DFT results

[r2SCAN] CsUO3F [P2_1/m], at T = 300 K: lattice thermal conductivity (a) = 1.1 W/(m K), lattice thermal conductivity (b) = 2.7 W/(m K), lattice thermal conductivity (c) = 0.82 W/(m K)